Calculated properties

[DFT (r2SCAN)] N on O's site near the interface of Al2O3 on Al0.25Ga0.75N(0001), 4.7 Å into the amorphous Al2O3 from interface 1, the Ga face, (0001), of Al0.25Ga0.75N against Al2O3, at a site bonded to 3 Al (remark: one site in one model; one charge is only metastable; the glass itself may hold the carrier; includes a wider rearrangement of the stack; the same calculation in HSE06 missed its lab check): ε(+1/0) − E_VBM, Al₀.₂₅Ga₀.₇₅N = -0.13 eV
[DFT (r2SCAN)] an N dangling bond (backed by three Ga) with Se in place of the N near the interface of SiO2 on the polar faces of Al0.25Ga0.75N, 1.1 Å into the Al0.25Ga0.75N from interface 2, the N face, (000-1), of Al0.25Ga0.75N against SiO2 (remark: one site in one model; the defect moves or rebonds away from this site; the same calculation in HSE06 missed its lab check): ε(+2/0) − E_VBM, Al₀.₂₅Ga₀.₇₅N = 0.73 eV
[HISS] gallium vacancy near the interface of Si₃N₄ with the two polar faces of Al₀.₂₅Ga₀.₇₅N, 3.2 Å from interface 1 toward the Al₀.₂₅Ga₀.₇₅N bulk, metal-polar (0001) Al₀.₂₅Ga₀.₇₅N/Si₃N₄ boundary, bonds to 4 N (remark: one site in one model; the same calculation in HSE06 missed its lab check): ε(0/-1) − E_VBM, Al₀.₂₅Ga₀.₇₅N = 2.07 eV, ε(-1/-2) − E_VBM, Al₀.₂₅Ga₀.₇₅N = 2.43 eV, ε(-2/-3) − E_VBM, Al₀.₂₅Ga₀.₇₅N = 2.87 eV